crystal & space group & method & result \\
\hline
wolframite-type MnMoO$_4$ & #13 & r2SCAN+U+rVV10, with HSE06's ε∞ & highest Γ-point phonon frequency including LO–TO splitting 872 cm-1; total hyperbolic bandwidth 563 cm-1 \\
monoclinic iron oxide (FeO) & #15 & r2SCAN+U, with HSE06's ε∞ & highest Γ-point phonon frequency including LO–TO splitting 601 cm-1; reciprocal effective permittivity for polarons (1/ε∞ − 1/ε0) 0.139 \\
orthorhombic strontium vanadium oxide (Sr$_3$VO$_6$) & #36 & r2SCAN, with HSE06's ε∞ & highest Γ-point phonon frequency including LO–TO splitting 863 cm-1; static birefringence 0.95 \\
orthorhombic lanthanum iron oxide (La$_3$FeO$_6$) & #36 & r2SCAN, with HSE06's ε∞ & highest Γ-point phonon frequency including LO–TO splitting 641 cm-1 \\